Calculated properties

[r2SCAN] zinc-blende GeSi, Er dopant on a Ge site: unpaired electrons outside 4f shells (charge +1) = 0.0, unpaired electrons outside 4f shells (charge 0) = 1, unpaired electrons outside 4f shells (charge -1) = 0.0
[r2SCAN] cubic Dy2O3 (space group Ia-3, #206), C dopant on a Dy site, substitutional on Wyckoff letter d (multiplicity 24), surrounded by 6 oxygen atoms averaging 2.28 Å away: unpaired electrons outside 4f shells (charge +1) = 0.0, unpaired electrons outside 4f shells (charge -1) = 0.0, unpaired electrons outside 4f shells (charge -2) = 1, unpaired electrons outside 4f shells (charge -3) = 0.0
[r2SCAN] orthorhombic PbZrO3 (space group Pbam, #55), Er dopant on a Zr site: unpaired electrons outside 4f shells (charge 0) = 1, unpaired electrons outside 4f shells (charge -1) = 0.0
[r2SCAN] Si2ON2 (space group Cmc21), Gd on Si's site: unpaired electrons outside 4f shells (charge +3) = 0.0, unpaired electrons outside 4f shells (charge 0) = 1, unpaired electrons outside 4f shells (charge -1) = 0.0
[r2SCAN] monoclinic InAl7N8 (space group Cm, #8), Gd dopant on an In site, ordered alloy: unpaired electrons outside 4f shells (charge +1) = 1, unpaired electrons outside 4f shells (charge 0) = 0.0
[r2SCAN] 4H-SiC (space group P63mc, #186), Gd dopant on a C site, substitutional site 2a, coordination number 4 with Si ligands, mean bond length at the site 1.89 Å: unpaired electrons outside 4f shells (charge -1) = 0.0
[r2SCAN] m-HfO2, Er dopant on a Hf site: unpaired electrons outside 4f shells (charge +1) = 0.0, unpaired electrons outside 4f shells (charge 0) = 1, unpaired electrons outside 4f shells (charge -1) = 0.0
[r2SCAN] ZrO2 (space group Pca21), Gd on Zr's site: unpaired electrons outside 4f shells (charge +1) = 0.0, unpaired electrons outside 4f shells (charge 0) = 1, unpaired electrons outside 4f shells (charge -1) = 0.0